| compound | symmetry | system | functional | remark | result |
|---|---|---|---|---|---|
| AlNiPt2Co2 | C2/m, No. 12 | - | vdW-DF-cx | - | density of electronic states g(E) within roughly 0.2 eV on either side of the Fermi level 1.153 states/eV per atom; spin polarization P close to the Fermi level -62.05 %; maximum local spin moment 1.595 Bohr magnetons |
| (110) InAuSb surface | F-43m, No. 216 | d_slab = 7.1 Å | DFT-r2SCAN | doubtful | density of electronic states g(E) within roughly 0.2 eV on either side of the Fermi level 0.422 states/eV per atom |
| (0001) Cu2Ni surface | P-3m1, No. 164 | d_slab = 12.2 Å | DFT-HSE06 | - | density of electronic states g(E) within roughly 0.2 eV on either side of the Fermi level 0.418 states/eV per atom |
| RuCr8 | I4/mmm, No. 139 | - | DFT (LDA) | - | density of electronic states g(E) within roughly 0.2 eV on either side of the Fermi level 0.981 states/eV per atom |
| (110) SnNiPdZr surface | F-43m, No. 216 | d_slab = 6.8 Å | vdW-DF3-opt2 | - | density of electronic states g(E) within roughly 0.2 eV on either side of the Fermi level 0.850 states/eV per atom |
| Sn2Ti2NbS10 | C2/m, No. 12 | two-dimensional structure, 1-layer | rVV10 | - | density of electronic states g(E) within roughly 0.2 eV on either side of the Fermi level 0.185 states/eV per atom |
| Ag5Pt | - | (10-10)-oriented slab, approximately 13 Å in thickness, {11-20}-oriented in the parent hexagonal frame, copper in place of the outermost silver | DFT-HSE06 | - | density of electronic states g(E) within roughly 0.2 eV on either side of the Fermi level 0.237 states/eV per atom |
| (10-10) CuAu2Sr surface | R-3m, No. 166 | d_slab = 3.8 Å | DFT-r2SCAN | doubtful | density of electronic states g(E) within roughly 0.2 eV on either side of the Fermi level 0.547 states/eV per atom |
| (100) GaAu2La2 surface | P4/mbm, No. 127 | d_slab = 3.9 Å | DFT-HSE06 | - | density of electronic states g(E) within roughly 0.2 eV on either side of the Fermi level 0.864 states/eV per atom |
| (001) Mg2Si surface | Pnma, No. 62 | d_slab = 8.0 Å | r2SCAN+D4 | - | density of electronic states g(E) within roughly 0.2 eV on either side of the Fermi level 0.146 states/eV per atom |
| PtCo4Ir3 | P4mm, No. 99 | - | DFT-PBEsol | - | density of electronic states g(E) within roughly 0.2 eV on either side of the Fermi level 1.250 states/eV per atom; spin polarization P close to the Fermi level -15.33 %; polycrystalline shear modulus in the Voigt-Reuss-Hill approximation 151.7 GPa; isotropic Young's modulus in the Voigt–Reuss–Hill (VRH) scheme 387.3 GPa; elastic constant C11 538.6 GPa; elastic constant C12 137.7 GPa |
| (10-11) NbLi2F6 surface | P-31m, No. 162 | d_slab = 12.5 Å | DFT (LDA) | - | density of electronic states g(E) within roughly 0.2 eV on either side of the Fermi level 1.260 states/eV per atom |
| (110) AlAg2Y surface | Fm-3m, No. 225 | d_slab = 11.9 Å | DFT-HSE06 | - | density of electronic states g(E) within roughly 0.2 eV on either side of the Fermi level 0.406 states/eV per atom |
| (110) NbY4N5 surface | I4, No. 79 | d_slab = 10.6 Å | DFT-PBEsol | - | density of electronic states g(E) within roughly 0.2 eV on either side of the Fermi level 0.333 states/eV per atom |
| CaPtSi | Pnma | (010) surface, 8.7 Å film | r2SCAN-L | - | density of electronic states g(E) within roughly 0.2 eV on either side of the Fermi level 0.464 states/eV per atom |
| WC-type RuB | - | - | DFT-r2SCAN | - | density of electronic states g(E) within roughly 0.2 eV on either side of the Fermi level 0.260 states/eV per atom; mean magnitude of the group velocity on the Fermi surface 7.009 10⁵ m/s |
| MnNiSTe | R3m | - | TASK | doubtful | density of electronic states g(E) within roughly 0.2 eV on either side of the Fermi level 0.371 states/eV per atom; mean magnitude of the group velocity on the Fermi surface 4.773 10⁵ m/s; spin polarization P close to the Fermi level 22.81 %; maximum local spin moment 4.315 Bohr magnetons |
| PdRa2O3 | Immm, No. 71 | - | DFT-PBEsol | - | density of electronic states g(E) within roughly 0.2 eV on either side of the Fermi level 0.186 states/eV per atom; polycrystalline shear modulus in the Voigt-Reuss-Hill approximation 40.89 GPa; isotropic Young's modulus in the Voigt–Reuss–Hill (VRH) scheme 106.9 GPa; VRH Poisson's ratio 0.307; longitudinal acoustic velocity (polycrystalline average) 4.001 km/s; polycrystalline transverse sound velocity 2.110 km/s |
| WNb3Se8 | Cm, No. 8 | two-dimensional structure, 1-layer | HSE06+D3(BJ) | - | density of electronic states g(E) within roughly 0.2 eV on either side of the Fermi level 0.360 states/eV per atom |
| FeBaSi3 | I4mm, No. 107 | - | DFT-PBEsol | - | density of electronic states g(E) within roughly 0.2 eV on either side of the Fermi level 0.808 states/eV per atom; polycrystalline shear modulus in the Voigt-Reuss-Hill approximation 41.52 GPa; isotropic Young's modulus in the Voigt–Reuss–Hill (VRH) scheme 108.9 GPa; elastic constant C11 129.7 GPa; elastic constant C12 73.13 GPa; elastic constant C13 76.03 GPa |
| (10-10) InCuSc surface | P-62m, No. 189 | d_slab = 12.7 Å | HISS | - | density of electronic states g(E) within roughly 0.2 eV on either side of the Fermi level 0.385 states/eV per atom |
| (110) CrW8 surface | I4/mmm, No. 139 | d_slab = 13.2 Å | DFT-PBEsol | - | density of electronic states g(E) within roughly 0.2 eV on either side of the Fermi level 0.682 states/eV per atom |
| Ca4PtAu | - | (101) film, about 12 Å thick ({111} on the underlying cubic axes), with Sr for the outermost Ca | HSEsol+SOC | - | density of electronic states g(E) within roughly 0.2 eV on either side of the Fermi level 0.285 states/eV per atom |
| (10-11) Sn4ZnCo2 surface | R-3m, No. 166 | d_slab = 7.2 Å | optPBE-vdW | - | density of electronic states g(E) within roughly 0.2 eV on either side of the Fermi level 0.720 states/eV per atom |